Simulation summary

CrIr2 [C2/m] | GGA-PBEsol | ΔH_f: -0.2 eV per atom
Ag2HgGeSe2Te2 [P1] | GGA-PBEsol | ΔH_f: -0.1 eV per atom
Co2Pd2Fe3 [I4mm] | PET-OMat-S (machine-learned potential) (remark: doubtful: it relaxed to a cell whose proportions differ from the given one's by over 8%) | ΔH_f: 0.0 eV per atom
rhombohedral IrNiSr2 [R3m, rhombohedral] | HSE06 (remark: doubtful: it includes the strain energy of another functional's geometry) | ΔH_f: -0.2 eV per atom
RbK4AuAs2 [R-3m] | optB86b-vdW (remark: doubtful: it includes the strain energy of another functional's geometry) | ΔH_f: -0.5 eV per atom
triclinic ordered Ba2SiN2BrI0.5Cl0.5 [P1, triclinic] | HSE06 | ΔH_f: -1.4 eV per atom
TlSbF6 [R-3m], started as R-3m | HSE06 | ΔH_f: -2.4 eV per atom
rhombohedral GaNTi2 [R-3m, rhombohedral] | HSE06 | ΔH_f: -1.2 eV per atom
Co2CuPtIr2Si6 [Pm] | MACE-MPA-0 (machine-learned potential) (remark: doubtful: the cells may differ in a second way, such as a distortion that only some of them made, so their differences needn't come from the stated change) | ΔH_f: -0.4 eV per atom
Rb2Sc2P2S [I4/mmm] | PET-MAD-S 1.6 (machine-learned potential) | ΔH_f: -1.2 eV per atom
CoPtZrSi2 [F222] | GGA-PBEsol | ΔH_f: -0.9 eV per atom
monoclinic GaNi2S3 [Cc, monoclinic] | r²SCAN | ΔH_f: -0.6 eV per atom
rhombohedral Al4CoIrRh2 [R-3m, rhombohedral] | HSE06 (remark: doubtful: it includes the strain energy of another functional's geometry) | ΔH_f: -1.1 eV per atom
tetragonal MgRu2ScZr2 [I4/mmm, tetragonal] | TPSS (remark: doubtful: it includes the strain energy of another functional's geometry) | ΔH_f: -0.4 eV per atom
orthorhombic Co5Cu3 [Pmm2, orthorhombic] | BEEF-vdW (remark: doubtful: it includes the strain energy of another functional's geometry) | ΔH_f: 0.2 eV per atom
Y4FeNi3 [I4/mmm] | HSE06 | ΔH_f: -0.1 eV per atom
cubic Mn4MoTi [F-43m, cubic] | AM05 | ΔH_f: -0.2 eV per atom
orthorhombic Co2TaY2 [Immm, orthorhombic] | RPA@r2SCAN | ΔH_f: -0.1 eV per atom
triclinic Sc2Se2SnTe2 [P1, triclinic] | revTPSS (remark: doubtful: it includes the strain energy of another functional's geometry) | ΔH_f: -1.1 eV per atom
Zr2CoRh [Cmmm] | r²SCAN | ΔH_f: -0.5 eV per atom
Ti2AlO [P63/mmc] | GGA-PBEsol | ΔH_f: -1.6 eV per atom
orthorhombic BaMg2Pd [Cmcm, orthorhombic] | PET-OMat-S (machine-learned potential) | ΔH_f: -0.4 eV per atom
Mg2Zn2SeTe3 [P-4m2] | HSE06 | ΔH_f: -0.9 eV per atom
tetragonal Ga5HfIr [P4/mmm, tetragonal] | MS-PBEl (remark: doubtful: it includes the strain energy of another functional's geometry) | ΔH_f: -0.5 eV per atom